Simulation summary

heazlewoodite-type nickel subselenide by r2SCAN → Ni root mean square displacement (1D RMSD) at 0 K 0.042 Å, Se root mean square displacement (1D RMSD) at 0 K 0.037 Å
tetragonal BeHg3Se4 in I-42m by r2SCAN+rVV10 → Hg root mean square displacement (1D RMSD) at 0 K 0.048 Å, Be root mean square displacement (1D RMSD) at 0 K 0.072 Å, Se root mean square displacement (1D RMSD) at 0 K 0.045 Å
calcite-type manganous carbonate by r2SCAN+U → Mn root mean square displacement (1D RMSD) at 0 K 0.045 Å, C root mean square displacement (1D RMSD) at 0 K 0.050 Å, O root mean square displacement (1D RMSD) at 0 K 0.059 Å
trigonal Ba2BO3Br in P-3m1 by r2SCAN → Ba root mean square displacement (1D RMSD) at 0 K 0.038 Å, B root mean square displacement (1D RMSD) at 0 K 0.055 Å, O root mean square displacement (1D RMSD) at 0 K 0.063 Å, Br root mean square displacement (1D RMSD) at 0 K 0.051 Å
monoclinic ordered CuInTe0.5S1.5 in C2 by r2SCAN → Cu root mean square displacement (1D RMSD) at 0 K 0.055 Å, In root mean square displacement (1D RMSD) at 0 K 0.042 Å, Te root mean square displacement (1D RMSD) at 0 K 0.039 Å, S root mean square displacement (1D RMSD) at 0 K 0.051 Å
Al2Mn3Si3O12 garnet by r2SCAN+U → Mn root mean square displacement (1D RMSD) at 0 K 0.046 Å, Al root mean square displacement (1D RMSD) at 0 K 0.042 Å, Si root mean square displacement (1D RMSD) at 0 K 0.038 Å, O root mean square displacement (1D RMSD) at 0 K 0.052 Å
orthorhombic GaBiO3 in Pmc21 by r2SCAN → Bi root mean square displacement (1D RMSD) at 0 K 0.032 Å, Ga root mean square displacement (1D RMSD) at 0 K 0.036 Å, O root mean square displacement (1D RMSD) at 0 K 0.056 Å
cubic AlF3 (aluminium trifluoride) in Im-3 by r2SCAN → Al root mean square displacement (1D RMSD) at 0 K 0.042 Å, F root mean square displacement (1D RMSD) at 0 K 0.058 Å
yellow-phase caesium tin iodide by r2SCAN+rVV10 → Cs root mean square displacement (1D RMSD) at 0 K 0.053 Å, Sn root mean square displacement (1D RMSD) at 0 K 0.050 Å, I root mean square displacement (1D RMSD) at 0 K 0.051 Å
tetragonal FeCoNiF6 in P42nm by r2SCAN+U → Ni root mean square displacement (1D RMSD) at 0 K 0.040 Å, Co root mean square displacement (1D RMSD) at 0 K 0.041 Å, Fe root mean square displacement (1D RMSD) at 0 K 0.042 Å, F root mean square displacement (1D RMSD) at 0 K 0.062 Å
rhombohedral VCrO3 in R3c by r2SCAN+U → Cr root mean square displacement (1D RMSD) at 0 K 0.035 Å, V root mean square displacement (1D RMSD) at 0 K 0.037 Å, O root mean square displacement (1D RMSD) at 0 K 0.051 Å
orthorhombic ordered Ba0.5Sr0.5Si2 in Pnma by r2SCAN → Ba root mean square displacement (1D RMSD) at 0 K 0.041 Å, Sr root mean square displacement (1D RMSD) at 0 K 0.051 Å, Si root mean square displacement (1D RMSD) at 0 K 0.060 Å
warwickite-type MgScO4B by r2SCAN → Mg root mean square displacement (1D RMSD) at 0 K 0.051 Å, Sc root mean square displacement (1D RMSD) at 0 K 0.041 Å, B root mean square displacement (1D RMSD) at 0 K 0.051 Å, O root mean square displacement (1D RMSD) at 0 K 0.055 Å
Cs3CdCl5 in I4/mcm by r2SCAN+rVV10 → Cs root mean square displacement (1D RMSD) at 0 K 0.052 Å, Cd root mean square displacement (1D RMSD) at 0 K 0.049 Å, Cl root mean square displacement (1D RMSD) at 0 K 0.073 Å
rhombohedral K3Cu(CN)4 (potassium tetracyanidocuprate(I)) in R3c by r2SCAN → K root mean square displacement (1D RMSD) at 0 K 0.071 Å, Cu root mean square displacement (1D RMSD) at 0 K 0.056 Å, C root mean square displacement (1D RMSD) at 0 K 0.075 Å, N root mean square displacement (1D RMSD) at 0 K 0.086 Å
Ho2O2(SO4) in C2/c by r2SCAN → Ho root mean square displacement (1D RMSD) at 0 K 0.030 Å, S root mean square displacement (1D RMSD) at 0 K 0.039 Å, O root mean square displacement (1D RMSD) at 0 K 0.056 Å
wurtz-stannite MnCu2SiSe4 by r2SCAN → Cu root mean square displacement (1D RMSD) at 0 K 0.054 Å, Mn root mean square displacement (1D RMSD) at 0 K 0.052 Å, Si root mean square displacement (1D RMSD) at 0 K 0.049 Å, Se root mean square displacement (1D RMSD) at 0 K 0.043 Å
monoclinic VMn2SbO6 in P21/c by r2SCAN+U → Mn root mean square displacement (1D RMSD) at 0 K 0.045 Å, V root mean square displacement (1D RMSD) at 0 K 0.037 Å, Sb root mean square displacement (1D RMSD) at 0 K 0.028 Å, O root mean square displacement (1D RMSD) at 0 K 0.056 Å
monoclinic Sn2MnTe4 in C2/m by r2SCAN+rVV10 → Mn root mean square displacement (1D RMSD) at 0 K 0.054 Å, Sn root mean square displacement (1D RMSD) at 0 K 0.045 Å, Te root mean square displacement (1D RMSD) at 0 K 0.043 Å
monoclinic Na3FeP2O8 in C2/c by r2SCAN+U → Na root mean square displacement (1D RMSD) at 0 K 0.070 Å, Fe root mean square displacement (1D RMSD) at 0 K 0.040 Å, P root mean square displacement (1D RMSD) at 0 K 0.040 Å, O root mean square displacement (1D RMSD) at 0 K 0.060 Å
tetragonal VHfBa2O6 in I4/mmm by r2SCAN+U → Ba root mean square displacement (1D RMSD) at 0 K 0.034 Å, Hf root mean square displacement (1D RMSD) at 0 K 0.027 Å, V root mean square displacement (1D RMSD) at 0 K 0.037 Å, O root mean square displacement (1D RMSD) at 0 K 0.057 Å
orthorhombic BaMn3P3O12 in Imma by r2SCAN+U → Ba root mean square displacement (1D RMSD) at 0 K 0.038 Å, Mn root mean square displacement (1D RMSD) at 0 K 0.043 Å, P root mean square displacement (1D RMSD) at 0 K 0.040 Å, O root mean square displacement (1D RMSD) at 0 K 0.058 Å
LiBeN in P21/c by r2SCAN → Li root mean square displacement (1D RMSD) at 0 K 0.080 Å, Be root mean square displacement (1D RMSD) at 0 K 0.060 Å, N root mean square displacement (1D RMSD) at 0 K 0.054 Å
trigonal VBi4Te7 in P-3m1 by r2SCAN+rVV10 → Bi root mean square displacement (1D RMSD) at 0 K 0.038 Å, V root mean square displacement (1D RMSD) at 0 K 0.048 Å, Te root mean square displacement (1D RMSD) at 0 K 0.041 Å
tetragonal Sn2FeCaO6 in P42/nmc by r2SCAN+U → Ca root mean square displacement (1D RMSD) at 0 K 0.051 Å, Fe root mean square displacement (1D RMSD) at 0 K 0.044 Å, Sn root mean square displacement (1D RMSD) at 0 K 0.029 Å, O root mean square displacement (1D RMSD) at 0 K 0.056 Å
orthorhombic MgCaSrSbP in Cmc21 by r2SCAN+rVV10 → Sr root mean square displacement (1D RMSD) at 0 K 0.046 Å, Ca root mean square displacement (1D RMSD) at 0 K 0.053 Å, Mg root mean square displacement (1D RMSD) at 0 K 0.058 Å, Sb root mean square displacement (1D RMSD) at 0 K 0.039 Å, P root mean square displacement (1D RMSD) at 0 K 0.054 Å
CaAlSiO4(OH) in P212121 by r2SCAN → Ca root mean square displacement (1D RMSD) at 0 K 0.045 Å, Al root mean square displacement (1D RMSD) at 0 K 0.044 Å, H root mean square displacement (1D RMSD) at 0 K 0.114 Å, Si root mean square displacement (1D RMSD) at 0 K 0.039 Å, O root mean square displacement (1D RMSD) at 0 K 0.052 Å
tetragonal MnRb3H5 in I4/mcm by r2SCAN → Rb root mean square displacement (1D RMSD) at 0 K 0.058 Å, Mn root mean square displacement (1D RMSD) at 0 K 0.058 Å, H root mean square displacement (1D RMSD) at 0 K 0.184 Å
MnP-type PtGe in Pnma by r2SCAN → Pt root mean square displacement (1D RMSD) at 0 K 0.032 Å, Ge root mean square displacement (1D RMSD) at 0 K 0.039 Å
Mg3CrN4 in Pmn21 by r2SCAN → Mg root mean square displacement (1D RMSD) at 0 K 0.052 Å, Cr root mean square displacement (1D RMSD) at 0 K 0.035 Å, N root mean square displacement (1D RMSD) at 0 K 0.054 Å
rock-salt lead monoselenide by r2SCAN+rVV10 → Pb root mean square displacement (1D RMSD) at 0 K 0.040 Å, Se root mean square displacement (1D RMSD) at 0 K 0.047 Å
KMo5O13 in P21 by r2SCAN+U → K root mean square displacement (1D RMSD) at 0 K 0.067 Å, Mo root mean square displacement (1D RMSD) at 0 K 0.033 Å, O root mean square displacement (1D RMSD) at 0 K 0.057 Å